Simulation summary

r2SCAN+rVV10 predicts that the Im-3m Na(110)/Fm-3m Cu(110) interface, coincidence cell 4 has a work of separation of 1.48 J/m², a closest atomic contact across the interface of 2.74 Å and a ΔΦ (Na relative to Cu) of -1.58 eV.
r2SCAN+rVV10 gives P4/nmm SnO(001) on P43212 Cu2S(101) a work of separation of 0.532 J/m², a closest atomic contact across the interface of 2.50 Å and an interface dipole (ID) of -1.22 eV.
r2SCAN+rVV10 gives the R-3m MoB2(10-11)/Ia-3 Lu2O3(100) interface (remark: this method failed a lab check: work of separation) a work of separation of 2.52 J/m².
r2SCAN+rVV10 gives the Fm-3m ZrN(100)/P212121 BaSiO3(001) interface (remark: this method failed a lab check: work of separation) a work of separation of 0.832 J/m².
r2SCAN+rVV10 gives Pm-3m Mg3NF3(100) on Im-3 IrAs3(100) a work of separation of 0.715 J/m², a closest atomic contact across the interface of 2.05 Å and an interface dipole (ID) of -1.73 eV.
r2SCAN+rVV10 gives the P63mc InN(10-10)/Fm-3m LiCl(100) interface a work of separation of 0.740 J/m², a closest atomic contact across the interface of 1.99 Å and an interface dipole (ID) of -0.198 eV.
r2SCAN+rVV10 predicts that the I-42d ZnGeAs2(100)/I4/mmm Sr2TiO4(001) interface has a work of separation of 1.04 J/m², a closest atomic contact across the interface of 1.83 Å and an interface dipole (ID) of 2.70 eV.
r2SCAN+rVV10 gives Fm-3m Au(100) on R-3m CuFeO2(01-12) (remark: this method failed a lab check: work of separation) a work of separation of 1.19 J/m².
r2SCAN+rVV10 gives the Im-3m Li(111)/P63/mmc Pr(0001) interface a work of separation of 1.21 J/m², a closest atomic contact across the interface of 3.10 Å and a ΔΦ (Li relative to Pr) of -0.435 eV.
r2SCAN+rVV10 gives the Pm-3m SrHg(100)/Pm-3n Mo3Si(100) interface, coincidence cell 2 a work of separation of 2.29 J/m², a closest atomic contact across the interface of 2.63 Å and a ΔΦ (SrHg relative to Mo3Si) of -0.300 eV.
r2SCAN+rVV10 predicts that the P-421m AgYTe2(100)/P-4m2 InGaAs2(112) [zincblende (110)] interface has a work of separation of 0.605 J/m², a closest atomic contact across the interface of 2.60 Å and an interface dipole (ID) of 0.694 eV.
r2SCAN+rVV10 predicts that the R-3m PtCoO2(01-12)/Cmce BaB2Se6(001) interface (remark: this method failed a lab check: work of separation) has a work of separation of 0.777 J/m².
r2SCAN+rVV10 predicts that the I4/mcm W5Si3(110)/Pm-3m LaMg(110) interface has a work of separation of 2.92 J/m², a closest atomic contact across the interface of 2.70 Å and a ΔΦ (W5Si3 relative to LaMg) of 1.38 eV.
r2SCAN+rVV10 predicts that the I41/amd Sn(101)/Fm-3m NiSi2(111) interface, coincidence cell 2 has a work of separation of 1.37 J/m², a closest atomic contact across the interface of 2.65 Å and a ΔΦ (Sn relative to NiSi2) of -0.171 eV.
r2SCAN+rVV10 gives the Pm-3m SrTl(100)/I41/a BaWO4(001) interface (remark: this method failed a lab check: work of separation) a work of separation of 0.792 J/m².
r2SCAN+rVV10 gives the P-1 HfZrO4(001) [baddeleyite (001)]/P21/c TaON(100) interface a work of separation of 2.64 J/m², a closest atomic contact across the interface of 2.03 Å and an interface dipole (ID) of -0.852 eV.